| compound | space group | system | method | remark | result | experiment |
|---|---|---|---|---|---|---|
| orthorhombic Nb$_{2}$S$_{3}$ | Pnma, orthorhombic | (100)-oriented surface | r²SCAN | - | electron work function 6.17 eV | - |
| NiCu4Zn | C2 | - | r²SCAN | - | incompressibility 165 GPa | - |
| trigonal Al$_{2}$Cd$_{2}$Hf$_{8}$N$_{5}$ | P$\bar{3}$m1, trigonal | - | r²SCAN | - | density 11.40 g/cm³; density of states at the Fermi energy 0.383 per eV per atom | - |
| AgMg2InTe4 | I-42m | - | r²SCAN+rVV10 | - | incompressibility 41 GPa | - |
| monoclinic CuLuSe$_{2}$ | P2/m, monoclinic | - | r²SCAN | - | donor level depth E$_{C}$ − E$_{D}$ (hydrogenic model) 25.2 meV; orbit radius of a donor electron in the hydrogenic model 18.5 Å; total (electronic + ionic) dielectric constant ε$_{0}$ for screening of a point charge 15.4 | - |
| chalcopyrite As$_{2}$MgSn | - | - | r²SCAN+rVV10 | - | incompressibility 55 GPa | - |
| trigonal C$_{2}$Hf$_{3}$Sb$_{2}$ | P$\bar{3}$m1, trigonal | - | GGA-PBEsol | - | E$_{form}$ -0.78 eV atom⁻¹ | - |
| monoclinic AlBiS$_{2}$ | P2/c, monoclinic | (31$\bar{1}$)-oriented surface | r²SCAN | - | γ$_{surf}$ 0.42 J/m2 | - |
| La3GdW6O24 | P1 | - | HSEsol | - | theoretical bandgap 5.32 eV | - |
| CaHf3N4 | Cmmm | - | r²SCAN | - | net magnetic moment μ 0.00 μB per atom | - |
| orthorhombic perovskite CaHfO$_{3}$ | - | - | r²SCAN+rVV10 | - | E$_{form}$ -3.71 eV atom⁻¹ | formation enthalpy = -425.1 kcal/mol (298 K) |
| K3NaMgCl6 | R-3c | - | r²SCAN+rVV10 | - | volume per atom 25.5 Å^3/atom | - |
| BaInI3 | Pnma | - | r²SCAN | - | volume per atom 45.0 Å^3/atom | - |
| monoclinic Ga$_{2}$KNaTe$_{4}$ | C2/c, monoclinic | - | r²SCAN+rVV10 | - | E$_{form}$ -0.75 eV atom⁻¹ | - |
| orthorhombic BiLi$_{3}$O$_{6}$Zn$_{2}$ | Fddd, orthorhombic | (010)-oriented surface | r²SCAN+rVV10 | - | γ$_{surf}$ 1.03 J/m2 | - |
| triclinic Ac$_{5}$Ca$_{10}$I$_{20}$NP$_{4}$ | P1, triclinic | - | r²SCAN | - | net magnetic moment μ 0.00 μB per atom | - |
| tetragonal Hf$_{11}$N$_{16}$Sn | P$\bar{4}$, tetragonal | - | r²SCANh | - | theoretical bandgap 2.29 eV | - |
| Zr10IrVO24 | P1 | - | r²SCAN+U | - | maximum local magnetic moment 0.86 μB; J$_{s}$ 0.00 T; energy advantage of parallel spin alignment over the best alternative arrangement -5 meV per magnetic atom | - |
| orthorhombic C$_{2}$FSc$_{3}$ | Cmcm, orthorhombic | - | GGA-PBEsol | - | incompressibility 139 GPa | - |
| hexagonal As$_{2}$Nb$_{9}$S$_{10}$ | P$\bar{6}$2m, hexagonal | - | B3LYP | - | net magnetic moment μ 0.04 μB per atom | - |
| YAg3 | I4/mmm | - | r²SCAN | - | theoretical bandgap 0.00 eV | - |
| tetragonal Co$_{5}$Mn$_{4}$Sb$_{4}$ | I4/m, tetragonal | - | r²SCAN | - | density 7.32 g/cm³; decomposition energy ΔE$_{d}$ (compound minus competing phases) 207 meV per atom; E$_{coh}$ 3.57 eV atom⁻¹; density of states at the Fermi energy 0.57 per eV per atom | - |
| monoclinic BiO$_{6}$Re$_{2}$ | C2/c, monoclinic | (100)-oriented surface | r²SCAN | on (100), with the saddle 0.53 eV below the gas | activation barrier E$_{a}$ for dissociative adsorption of H$_{2}$O(g) calculated with the r2SCAN functional 0.00 eV | - |
| rhombohedral Bi$_{2}$Te$_{4}$Y$_{5}$ | R$\bar{3}$m, rhombohedral | - | r²SCAN+rVV10 | - | E$_{form}$ -1.44 eV atom⁻¹ | - |